Calculated properties

When RbH3Te (Pnnm) is calculated with DFT-r2SCAN, the shortest H–H bond length is 0.75 Å, the shortest Te–Te bond length is 2.80 Å and the Rb–H nearest-neighbor distance is 3.00 Å.

When C<sub>26</sub>H<sub>38</sub>N<sub>6</sub>S<sub>2</sub> (P-1, #2) is calculated with r2SCAN+rVV10, the H–N nearest-neighbor distance is 1.02 Å, the C–H nearest-neighbor distance is 1.08 Å, the C–N nearest-neighbor distance is 1.34 Å, the shortest C–C bond length is 1.39 Å and the C–S nearest-neighbor distance is 1.70 Å.